[ωB97X-D3(BJ)] gaseous SiH3OH: total dipole moment = 1.35 D
[LAK ΔSCF on r2SCAN geometries] amorphous InGaZnO4 generated with a cooling rate of 270 K/ps, Ga atom (neighbours O at 1.83, 1.86, 1.86 and 1.88 Å; nearest metal Zn at 3.03 Å), no defects, quench #2 (remark: not checked against measurements; a learned potential made the glass): Ga 2p core-level binding energy shift relative to the Ga average in the defect-free film = 0.20 eV
[LAK on r2SCAN geometries] a-InZnO (In:Zn = 2:1), In atom (neighbours O at 2.06, 2.07, 2.10, 2.10 and 2.33 Å; H at 2.29 Å; nearest metal Zn at 3.19 Å; 2.17 Å from the defect) at an O vacancy holding two H (charge +1; as two H on metals; the missing O was bonded to 3 In and 1 Zn; nearest metals In at 2.2 Å, In at 2.2 Å, In at 2.5 Å, Zn at 2.6 Å and In at 3.3 Å) (remark: a learned potential made the glass; the structure isn't a minimum in HSE06; the isotropic part lacks core polarization; this form is never the stable one in HSE06): ¹¹⁵In isotropic hyperfine coupling constant = -81.0 MHz, ¹¹⁵In HFCC (smallest-magnitude principal component) = -71.0 MHz, middle eigenvalue of the In-115 hyperfine matrix (ordered by magnitude) = -86.0 MHz, largest-magnitude principal value of the ¹¹⁵In hyperfine tensor = -87.0 MHz
[scalar-relativistic ωB97M-V] single gas-phase pair of neutral Te and Ir atoms, lowest electronic state found, classical scattering, repulsive part of the potential, vs. center-of-mass energy (remark: not checked against measurements): momentum transfer cross-section σ_mt at a collision energy of 100 eV = 5.69 Å², momentum transfer cross-section σ_mt at a collision energy of 300 eV = 3.79 Å², momentum transfer cross-section σ_mt at a collision energy of 1000 eV = 2.19 Å², momentum transfer cross-section σ_mt at a collision energy of 3000 eV = 1.23 Å²
[LAK on r2SCAN geometries] amorphous In-Ga-Zn-O (In:Ga:Zn = 1:2:1), O atom (bonded to 1 In, 1 Ga and 1 Zn; 2.88 Å from the defect) at an O vacancy holding two H (charge +2; as one H on metal and a hydroxyl; the missing O was bonded to 1 In, 2 Ga and 1 Zn; nearest metals Ga at 1.7 Å, Ga at 2.2 Å, In at 2.4 Å, Zn at 2.5 Å and Zn at 3.6 Å) (remark: such values missed their lab check; a learned potential made the glass; the sign means little, as η is near 1): oxygen-17 quadrupolar coupling C_Q = -4.42 MHz
[rev-vdW-DF2 on r2SCAN+rVV10 geometries] one lithium atom on free-standing monolayer 1H-MoS2 with oxygen in place of one sulfur of the upper face (remark: the same calculation in r2SCAN+rVV10 missed its lab check): maximum binding energy over all sites, relative to the free atom (positive = bound) = 2.15 eV, energy of the transition state for crossing the sheet, with the free atom as zero = 2.97 eV, energy of the lowest-energy site referenced to the adatom on the pristine sheet = -0.43 eV, transition-state energy of through-layer migration, adatom on the pristine layer as reference = 4.69 eV
[r2SCAN+rVV10] vacuum-separated Hf0.5Zr0.5O2 (001) slab containing 6 cation planes and constructed from the non-centrosymmetric orthorhombic structure (space group Pca2_1), polar axis c, Hf and Zr in alternate planes, with 1 × (O replaced by N on the positive face and O replaced by F on the negative face) per 26 Å² cell (remark: not checked against measurements; the k-mesh can miss a band edge): ionization potential (IP) on the positive-polarization side = 7.39 eV, ionization energy of the negative polar surface = 6.94 eV, P+ surface electron affinity = 3.87 eV, EA of the negatively polarized surface = 3.41 eV, computed VBM–CBM gap (counting any surface states) = 3.53 eV
[CCSD(T)//PBE0-D3(BJ)] gas-phase reaction Ni(CH2CHCH2)2 → Ni(CH2CHCH2) + CH2CHCH2 (remark: not checked against measurements; a large T1 diagnostic; the program warned about an electronic state): ΔH_298K of reaction = 378.8 kJ mol⁻¹
[PBE0-D3(BJ)//ωB97X-D3(BJ)] gas-phase ion-pair formation e⁻ + GeH2(OMe)2 → GeH(OMe)2⁺ + H⁻ + e⁻ (remark: not checked against measurements): thermodynamic threshold (T = 0 K) = 9.85 eV
[r2SCAN ΔSCF on r2SCAN+rVV10 geometries] gaseous (hexafluoroacetylacetonato)(vinyltrimethylsilane)copper (Cu(hfac)(vtms)), O atom (bonded to C and Cu; one of 2 alike), in the isolated-molecule limit (remark: its lab check passed, but lacked some of these elements): O 1s binding energy (referenced to the vacuum level, calibrated to one measured line) = 538.16 eV, O 1s chemical shift referenced to the oxygen atom bonded to 2 H in the free H2O molecule = -1.74 eV, O 1s CLS in the initial-state approximation, relative to O bonded to 2 H in an isolated H2O molecule = 0.97 eV, final-state contribution to the O 1s core-level shift relative to O bonded to 2 H in gas-phase H2O = -2.71 eV
[DFT-LDA] polar orthorhombic (Pca21) HfO2 with Ti on 3.12% of the cation sites, stress-free, one quasi-random Hf31TiO64 cell, uniform polarization reversal with the polar and spacer layers swapping roles (remark: not checked against measurements): ferroelectric switching energy barrier = 124.5 meV per formula unit, reaction energy of polarization switching, E_final − E_initial, without dopant rearrangement = 0.0 meV per formula unit, ½ΔP on switching, c-axis component = 57.2 μC cm⁻²
[HSE06-D3(BJ)//r2SCAN+rVV10] Ge(111), with one H on each top Ge atom, etch step (*Ge)2GeF2 + HF(g) → (*Ge)GeF3 + *GeH (HF breaking the Ge-Ge back bond; once the site has reacted with 1 HF), 1.25 nm² cell (remark: its k-points omit Γ, so the gap may be too wide): computed E_gap (thin slab, incl. surface states, before reaction) = 1.89 eV, vacuum-referenced highest occupied eigenvalue of the slab prior to the step = -5.39 eV, vacuum-aligned LUMO level of the starting slab = -3.50 eV, computed thin-slab band gap including surface states at the transition state = 1.76 eV, computed E_g of the thin slab with adsorbed products, surface states included = 1.86 eV
[r2SCAN+rVV10] clean TiN(100), reaction RuO4 → RuO3* + O* at a full inhibitor layer of benzotriazole (bound by benzotriazole → C6H4N3* + ½ H2; 5.0 per nm²), supercell area of 1.78 nm² (remark: not checked against measurements; the top may be a constrained point on the way into the layer): ΔE‡ relative to the separated reactants = 2.01 eV, shift of the transition-state energy by the inhibitor, inhibited less uninhibited surface, each at its best site = 9.00 eV
[HSE06-D3(BJ)//r2SCAN+rVV10] amorphous Si3N4 with 4.3 NH2 and 4.3 NH per 100 Å² of surface, reaction Ru(dmbd)(CO)3 → RuC9H10O3(NH2)* (in which the surface's Si-N bond parts, with what it took from the surface in brackets; Ru(dmbd)(CO)3 = tricarbonyl(2,3-dimethylbutadiene)ruthenium) at a full inhibitor layer of acetic acid (bound by AcOH + NH2* → C2H3O2* + NH3; 4.3 per nm²), less one molecule per cell,, supercell area of 1.16 nm² (remark: not checked against measurements; its edge-sharing tetrahedra may be unusually reactive; one patch of a glass that a learned potential made; the slab has a lower form): energy of the adsorbed products relative to the separated reactants = -0.65 eV
[dielectric-dependent range-separated hybrid r2SCAN] Ru on Pt's site in free-standing monolayer 1T-PtSe2 (remark: such values missed their lab check): transition level ε(+/0) measured from the VBM = 0.28 eV, transition level ε(+/0) measured down from the CBM = 2.20 eV, (+1/0) transition level referenced to vacuum = -6.17 eV, transition level ε(0/-) measured from the VBM = 1.38 eV, transition level ε(0/-) measured down from the CBM = 1.09 eV, (0/-1) transition level referenced to vacuum = -5.06 eV
[ωB97X-D3(BJ)] gaseous Mg(OH), name: hydroxomagnesium: magnesium–oxygen distance = 1.775 angstrom